At the DFT-r2SCAN level, a freestanding sheet of As (arsenic) (Cmce, #64) (2 layers thick) shows a conduction band minimum below the vacuum level of 4.11 eV.
According to DFT (LDA), the (0 1 0) face of ordered Si$_{0.5}$Ge$_{0.5}$ (Cm, #8) (slab thickness 4.0 Å, H-passivated) has a conduction band minimum below the vacuum level of 2.85 eV.
According to PW91, the (1 0 0) face of Mg$_5$ZnO$_6$ (C2/m, #12) (4.5 Å slab) has a conduction band minimum below the vacuum level of 3.06 eV.
At the r2SCAN+rVV10 level, a freestanding sheet of SnSSe (P3m1, #156) (5 layers thick) (remark: doubtful) shows a conduction band minimum below the vacuum level of 5.62 eV.
According to r2SCAN+D3(BJ)-ATM, the (1 0 0) face of tetragonal hafnium(IV) oxide (14.4 Å slab) has a conduction band minimum below the vacuum level of 1.64 eV. Experiment gives HfO2 (phase not stated) an electron affinity of 2.7 eV.
According to PBEsol+D3(BJ), the (11-20) face of CaBe$_2$As$_2$ (P-3m1, #164) (7.7 Å slab) has a conduction band minimum below the vacuum level of 2.78 eV.
At the DFT-PBEsol level, a sheet of ScSb2Se4Br shows a conduction band minimum below the vacuum level of 4.31 eV.
At the DFT-PBEsol level, the (11-20) surface of InGaN2 (P3m1) (5.0 Å film) shows a conduction band minimum below the vacuum level of 4.71 eV.